DFT results

Fe2Co2Li3O8 (P-1) by r2SCAN+U shifted to the HSE06 gap → theoretical absorption onset relative to the band gap 0.11 eV, photon energy at which the direct absorption coefficient reaches 10 μm⁻¹ 2.90 eV, absorption coefficient at 589 nm from direct transitions 0.00 per μm, ideal solar conversion efficiency of a 0.5 micron thick PV cell without phonon-assisted absorption 10.0 %
La3SbO3 (C2/m) by r2SCAN shifted to the HSE06 gap → theoretical absorption onset relative to the band gap 0.20 eV, absorption coefficient at 589 nm from direct transitions 12 per μm